DFT results

Within rVV10, P2S (P21/m) is found to have a highest phonon frequency at q = 0 for the cell used in the calculation of 461.9 1/cm.

TiAgIn (F-43m) was studied in HSE06, where its highest phonon frequency at q = 0 for the cell used in the calculation equals 219.4 1/cm.

Al3InNP2As (Pm) was studied in GFN1-xTB (tight binding), where its highest phonon frequency at q = 0 for the cell used in the calculation equals 464.4 1/cm and its enthalpy of mixing ΔH_mix from the Pm end members Al4NP2As and In4NP2As equals -147.3 meV/atom.

Within r²SCAN+D3(BJ), BeZnIBr3 (P1) is found to have a highest phonon frequency at q = 0 for the cell used in the calculation of 487.0 1/cm and an enthalpy of mixing ΔH_mix from the I222 end members BeZnI4 and BeZnBr4 of 3.565 meV/atom.